According to transition-state theory on HSE06-D3(BJ)//r2SCAN+rVV10, the reaction [C3H7O]* + Mo(CO)6 → [C3H7O]Mo(CO)5* + CO at a full inhibitor layer of isopropanol (bound by iPrOH + OH* → C3H7O* + H2O; 3.6 per nm²) on amorphous Al2O3 with 7.2 OH per nm² (1.11 nm² cell, gas at 10 Pa) (remark: not checked against measurements; one patch of a glass that a learned potential made; the slab has a lower form; with estimated vibrations) has a log10 of the net rate per site in s⁻¹, ignoring competing reactions (150 °C) of -16.9, a log10 of the net rate per site in s⁻¹, ignoring competing reactions (250 °C) of -13.8 and a log10 of the net rate per site in s⁻¹, ignoring competing reactions (350 °C) of -11.6.
According to transition-state theory on rev-vdW-DF2//r2SCAN+rVV10, the reaction O-H* + RuCpEt(CO)2 → O-RuEt(CO)2* + CpH (RuCpEt(CO)2 = dicarbonyl(cyclopentadienyl)(ethyl)ruthenium) at a full inhibitor layer of acetic acid (bound by AcOH + OH* → C2H3O2* + H2O; 0.7 per nm²) on methyl-terminated amorphous SiO$_2$ with residual OH (2.8 Si-CH$_3$ and 1.4 OH per nm²), a model of SiOCH (in-plane cell area 1.45 nm², pressure of the gas 10 Pa) (remark: not checked against measurements; one patch of a glass that a learned potential made; the slab may have a lower form; with estimated vibrations) has a log10 of the net rate per site in s⁻¹, ignoring competing reactions (150 °C) of -18.7, a log10 of the net rate per site in s⁻¹, ignoring competing reactions (250 °C) of -14.5 and a log10 of the net rate per site in s⁻¹, ignoring competing reactions (350 °C) of -11.8.
According to transition-state theory on optB88-vdW//r2SCAN+rVV10, the reaction HfCl4 → HfCl3* + Cl* at a full inhibitor layer of pyridine (bound by pyridine → pyridine*; 2.5 per nm²), less one molecule per cell, on clean (0001) facet of Ru (in-plane cell area 1.57 nm², pressure of the gas 10 Pa) (remark: not checked against measurements; an unconfirmed saddle; the inhibitors move aside, over an unknown barrier; the product can fall back, so it assumes a further step that takes 1 s; with estimated vibrations) has a log10 of the net rate per site in s⁻¹, ignoring competing reactions (150 °C) of 0.2, a log10 of the net rate per site in s⁻¹, ignoring competing reactions (250 °C) of 0.3 and a log10 of the net rate per site in s⁻¹, ignoring competing reactions (350 °C) of 0.3.
At the transition-state theory on optB88-vdW//r2SCAN+rVV10 level, the reaction HfI4 → HfI3* + I* at a full inhibitor layer of ethanol (bound by EtOH → C2H5O* + ½ H2; 6.7 per nm²), less one molecule per cell, on clean (110) facet of W (in-plane cell area 1.48 nm², pressure of the gas 10 Pa) (remark: not checked against measurements; a lower path may exist; from a constrained structure, not a true saddle; the inhibitors move aside, over an unknown barrier; the product can fall back, so it assumes a further step that takes 1 s; the reference layer relaxed to a lower form; the top may be a constrained point on the way into the layer; with estimated vibrations) shows a log10 of the net rate per site in s⁻¹, ignoring competing reactions (150 °C) of -16.1, a log10 of the net rate per site in s⁻¹, ignoring competing reactions (250 °C) of -15.7 and a log10 of the net rate per site in s⁻¹, ignoring competing reactions (350 °C) of -15.5.
At the transition-state theory on optB88-vdW//r2SCAN+rVV10 level, the reaction Ru(tmm)(CO)3 → Ru(tmm)(CO)2* + CO (Ru(tmm)(CO)3 = tricarbonyl(trimethylenemethane)ruthenium) at a full inhibitor layer of 3-hexyne (bound by hexyne + H* → C6H11*; 2.5 per nm²), less one molecule per cell, on amorphous HfO$_2$ surface with an OH density of 6.7 nm⁻² (in-plane cell area 1.19 nm², pressure of the gas 10 Pa) (remark: not checked against measurements; one patch of a glass that a learned potential made; with estimated vibrations) shows a log10 of the net rate per site in s⁻¹, ignoring competing reactions (150 °C) of -13.1, a log10 of the net rate per site in s⁻¹, ignoring competing reactions (250 °C) of -10.7 and a log10 of the net rate per site in s⁻¹, ignoring competing reactions (350 °C) of -9.0.
At the transition-state theory on optB88-vdW//r2SCAN+rVV10 level, the reaction Si-H* + RuO4 → Si-(RuO4·H)* on Si-H/NH-terminated β-Si$_3$N$_4$(0001) (6.0 and 6.0 nm⁻², respectively) (in-plane cell area 1.50 nm², pressure of the gas 10 Pa) (remark: r2SCAN+rVV10 missed its lab check on sticking probabilities; an electron probably moves on adsorption) shows a log10 of the net rate per site in s⁻¹, ignoring competing reactions (150 °C) of 3.6, a log10 of the net rate per site in s⁻¹, ignoring competing reactions (250 °C) of 3.1, a log10 of the net rate per site in s⁻¹, ignoring competing reactions (350 °C) of 2.8 and a log10 of the net rate per site in s⁻¹, ignoring competing reactions (450 °C) of 2.6.
According to transition-state theory on optB88-vdW//r2SCAN+rVV10, the reaction [CH3O]* + Ru(dmbd)(CO)3 → [CH3O]Ru(dmbd)(CO)2* + CO (Ru(dmbd)(CO)3 = tricarbonyl(2,3-dimethylbutadiene)ruthenium) at a full inhibitor layer of trimethoxy(propyl)silane (bound by Si(nPr)(OMe)3 → SiC5H13O2* + CH3O*; 1.7 per nm²) on TiN(100) (clean surface) (in-plane cell area 1.78 nm², pressure of the gas 10 Pa) (remark: not checked against measurements; its electronic state is in doubt; with estimated vibrations) has a log10 of the net rate per site in s⁻¹, ignoring competing reactions (150 °C) of -23.3, a log10 of the net rate per site in s⁻¹, ignoring competing reactions (250 °C) of -19.4 and a log10 of the net rate per site in s⁻¹, ignoring competing reactions (350 °C) of -16.7.